Calculated properties

FeO$_{48}$SbSn$_{22}$ (Cmm2) by DFT (r2SCAN) -> K$_0$ 206 GPa
ordered Ga$_{0.5}$Al$_{1.5}$O$_3$ (Pna2$_1$) by DFT (r2SCAN) -> K$_0$ 219 GPa